First-principles data

r2SCAN+rVV10 for the defects, against the other code's G0W0 band edges predicts that Ba2AuP [Fm-3m] has a p-type doping limit above the G0W0 VBM of 0.85 eV and an n-type pinning energy below the G0W0 conduction band minimum of -0.38 eV.